Computed values

When rhombohedral LiPt2Cu2 (No. 166) is calculated with r2SCAN, the calculated density is 13.11 g cm⁻³, the energy relative to the most stable decomposition products is 60 meV/atom, the cohesive energy of the solid is 4.44 eV/atom and the total DOS at the Fermi energy is 0.30 per eV per atom. We ran r2SCAN+rVV10 on triclinic Zn4Al13O22(NO2)2F (No. 2) and found that its calculated density is 4.00 g cm⁻³, its energy relative to the most stable decomposition products is 71 meV/atom and its cohesive energy of the solid is 5.76 eV/atom. We ran r2SCAN on CuGeSi3As3 (R3m) and found that its calculated density is 4.44 g cm⁻³, its energy relative to the most stable decomposition products is 92 meV/atom, its cohesive energy of the solid is 3.81 eV/atom and its total DOS at the Fermi energy is 0.02 per eV per atom. We ran r2SCAN on monoclinic BAs3O6 (No. 4) and found that its calculated density is 3.51 g cm⁻³, its energy relative to the most stable decomposition products is 46 meV/atom and its cohesive energy of the solid is 4.72 eV/atom. When orthorhombic nickel dioxide (No. 58) is calculated with r2SCAN, the calculated density is 5.89 g cm⁻³, the cohesive energy of the solid is 4.23 eV/atom and the total DOS at the Fermi energy is 0.21 per eV per atom. We ran r2SCAN on triclinic Li3Sc7Ge4Mo12S42 (No. 1) and found that its calculated density is 3.63 g cm⁻³, its energy relative to the most stable decomposition products is 41 meV/atom and its cohesive energy of the solid is 4.74 eV/atom. When Li3LuAt6 (C2) is calculated with r2SCAN+rVV10, the calculated density is 6.85 g cm⁻³ and the energy relative to the most stable decomposition products is 3 meV/atom. When trigonal Hf2MoC3 (No. 164) is calculated with r2SCAN, the calculated density is 11.60 g cm⁻³, the cohesive energy of the solid is 7.58 eV/atom and the total DOS at the Fermi energy is 0.212 per eV per atom.